The (111) surface of NaTl-type LiCd (Fd-3m) (3.9 Å film) was studied in PBEsol (remark: doubtful: the k-mesh, or the interpolation on it, may be too coarse), where its work function equals 3.09 eV. Within PET-OMAD-S (machine-learned potential), N4 Ta3 W1 (P6̄m2) is found to have a formation energy of -1.10 eV per atom. A (001) thin film of Hf1 O2 (about 8 Å thick, with Se for the outermost O) was studied in PBE, where its ionization energy equals 5.73 eV. The (112̄0) facet of Cd2 Cl1 P1 (P3m1) (8.6 Å film) was studied in r²SCAN, where its electron affinity equals 4.28 eV. The (101̄0) facet of hexagonal ReB₂ (7.6 Å film) was studied in PBE, where its density of states within about 0.2 eV of the Fermi level equals 0.309 states/eV per atom. Within HSEsol, a freestanding sheet of Cd2 P1 S6 Sb1 (Cm) (2 layers) (remark: doubtful) is found to have an electron affinity of 4.42 eV. Within PBE+D3(BJ), a sheet of ZrTiSe3Te (Pm) (2 layers) (remark: doubtful: differences from other cells or methods may come from unequal k-meshes, smearings or other settings) is found to have a density of states within about 0.2 eV of the Fermi level of 0.257 states/eV per atom. Within HSE06@PBE, 4H-SiC is found to have a theoretical band gap of 3.19 eV. Experiment gives it a band gap of 3.26 eV (4H, 300 K). A (101̄0) thin film of Nb1 P3 Ta2 (about 10 Å thick ({11-20} on the underlying hexagonal axes), with Mo for the outermost Ta) was studied in PBEsol, where its mean distance to the nearest neighbour equals 2.452 Å, its height between the outermost atoms equals 8.174 Å and its distance from a replaced site to the nearest atom of the rest of the film equals 2.370 Å. The V_Ti× defect in β-TiCl₃ (24-atom cell, Ti-rich) was studied in MACE-MPA-0 (machine-learned potential) (remark: doubtful: it includes the strain energy of another functional's geometry), where its formation energy equals 2.59 eV. Within PBEsol, the (010) surface of LaY3O6 (Cm) (3.7 Å film) is found to have a mean distance to the nearest neighbour of 2.147 Å, a distance between the film's outermost nuclei of 3.162 Å and a shortest distance between two atoms of 2.077 Å. The F_O defect (next to 2 Sn) in Ba2 O6 Sn1 Ti1 (P4mm) (16.7% F) was studied in PBEsol, where its lattice constant a equals 5.742 Å, its lattice constant c equals 4.477 Å, its mean distance from the doped site to its 2 nearest neighbours equals 2.238 Å and its change in volume per atom equals 9.711 %.